Computed values

According to MEAM (force field), MnNi2Co3 (space group C2/m) has a lowest optical phonon at the zone centre (negative if imaginary) of 169.9 cm⁻¹.
At the DFT (PBEsol) level, Fe5Sn (space group Cmmm, #65) shows a volume of 12.4 Å³/atom.